Crystal, Case, Functional, Remark, ΔE_mix vs. isostructural 2D CrSiTe₃ and 2D CrSiS₃ [meV per atom]
Cr1 S2 Si1 Te1, two-dimensional crystal, rSCAN, not the ground state; doubtful: it includes the strain energy of another functional's geometry, 25.43